We ran AM05 on InSc₂N₃ (space group I4/mmm) and found that its calculated minimum vertical band gap is 0.483 eV.

When Na2LiNi3O6 (space group P-1) (-1.5% biaxial strain in the (010) plane) is calculated with PBEsol, the density of electronic states g(E) within roughly 0.4 eV on either side of the Fermi level is 0.365 states/eV per atom, the spin polarisation in the vicinity of the Fermi level is 77.37 %, the maximum atom-resolved spin moment is 0.751 μB, the energy difference ΔE with respect to the unstrained lattice is 2.937 meV atom⁻¹ and the average in-plane normal stress (+ tensile, − compressive) is -3.312 GPa.

We ran LDA on TaSnS4 (space group P-6m2) and found that its density of electronic states g(E) within roughly 0.2 eV on either side of the Fermi level is 0.473 states/eV per atom.

We ran PBEsol on KSbO₂S (space group P4mm) (remark: doubtful) and found that its density of electronic states g(E) within roughly 0.2 eV on either side of the Fermi level is 0.350 states/eV per atom.